Computed values

Formula & Case & Theory & Remark & Reaction threshold energy from thermochemistry at 0 K [eV] \\
\hline
gas-phase dissociative ionization e⁻ + WO2(OtBu)2 → WO(OtBu)2⁺ + O + 2 e⁻ & - & ωB97M-V//ωB97X-D3(BJ) & not checked against measurements & 13.72 \\
gas-phase dissociative electron attachment e⁻ + Co(NH2)(cod) → Co(cod) + NH2⁻ & cod: 1,5-cyclooctadiene & PBE0-D3(BJ)//ωB97X-D3(BJ) & not checked against measurements & 2.67 \\